{"compound": "Ni7Ge", "space_group": "Fm-3m, No. 225", "method": "GGA-PBEsol", "net magnetization [μB per atom]": 0.34}
{"compound": "CrF3", "space_group": "Pm-3m, No. 221", "method": "r²SCAN", "net magnetization [μB per atom]": 0.75}